Simulation summary

A (10-10) film of Rb2NaRhBr6 (about 13 Å thick (on the ordered crystal's own axes), with K for the outermost Rb) was studied in HSE06, where its CBM depth below vacuum equals 3.4 eV.